r²SCAN+rVV10 run on Au₄MoTe₄ [P3] finished: net spin moment = 0.0 μB per atom
r²SCAN+rVV10 run on Sn3SbAs [C2/m] finished: net spin moment = 0.0 μB per atom
r²SCAN+rVV10 run on SnMo₂O₇ [P2₁/c] finished: net spin moment = 0.0 μB per atom
r²SCANh run on Li₈CaMg₇P₈ [F4̄3m] finished: net spin moment = 0.0 μB per atom
r²SCAN+rVV10 run on ZnBe₂Te₃ [P6₃/mmc] finished: net spin moment = 0.0 μB per atom
r2SCAN run on KGe₃N₃ [C2/m] finished: net spin moment = 0.0 μB per atom
r2SCAN run on ScZr3N5 [Cmcm] finished: net spin moment = 0.0 μB per atom
r2SCAN run on Zn2Sc2O5 [Pc] finished: net spin moment = 0.0 μB per atom
r2SCAN run on Ni₃AlSn [Pnma] finished: net spin moment = 0.0 μB per atom
r2SCAN run on Cd₃NiCr₈S₁₆ [Cmc2₁] finished: net spin moment = 0.8 μB per atom
r2SCAN run on Ti7Mn8Al [Pm-3m] finished: net spin moment = 0.6 μB per atom
r²SCAN+rVV10 run on Zn₂(CO₃)S [P2] finished: net spin moment = 0.0 μB per atom
r²SCAN+U run on BaYCuFeO₅ [P4mm] finished: net spin moment = 0.0 μB per atom
r²SCAN+rVV10 run on SiSe [C2/m] finished: net spin moment = 0.0 μB per atom
r2SCAN run on Cu5MoO4 [P-3] finished: net spin moment = 0.0 μB per atom
r2SCAN run on CaW₄O₁₂ [Im3̄m] finished: net spin moment = 0.0 μB per atom
r2SCAN run on Tl2Ba2GeSe5 [I4/mcm] finished: net spin moment = 0.0 μB per atom
r2SCAN run on Fe₆Zn [I4/mmm] finished: net spin moment = 2.3 μB per atom
r2SCAN run on Ta2ON2 [Cmc21] finished: net spin moment = 0.0 μB per atom
r²SCAN+U run on MgVSi2O6 [C2/c] finished: net spin moment = 0.0 μB per atom
r2SCAN run on Ti₄Fe₁₆AlSi₁₁ [I4/mmm] finished: net spin moment = 0.0 μB per atom
r2SCAN run on Hf2Ni5N [Pmmm] (remark: the magnetic order is undecided) finished: net spin moment = 0.0 μB per atom
r²SCAN+U run on InTi₂RuO₅ [Pm] finished: net spin moment = 0.0 μB per atom
r2SCAN run on Y2CrC2 [Pnma] (remark: the magnetic order is undecided) finished: net spin moment = 0.0 μB per atom